Simulation summary

Calculations on a 2D sheet of MoSSe with PBE (remark: doubtful: the cell and its end members may not have kept one structure) yield an enthalpy of mixing from the two-dimensional end members MoS2 and MoSe2 of the same structure type of -1.184 meV atom⁻¹.
Calculations on a sheet of Mo3Se5S with WC (remark: doubtful: it includes the strain energy of another functional's geometry) yield an enthalpy of mixing from the two-dimensional end members MoS2 and MoSe2 of the same structure type of -0.014 meV atom⁻¹.